DFT results

We ran rev-vdW-DF2 on the band of the bend of OH bonded to two Hf (the 2nd highest in wavenumber of 4 such; one mode per cell) at the reacting site after the step O-H* + Hf(OMe)4 → O-Hf(OMe)3* + MeOH on hydroxylated (-111)-oriented monoclinic HfO₂ surface with 2.3 × 10¹⁴ terminal and 2.3 × 10¹⁴ bridging OH per cm² (A_cell = 1.3 nm²) (remark: not checked against measurements; the product may have lower forms) and found that its infrared intensity (per cell, field normal to the surface) is 0.5 km/mol.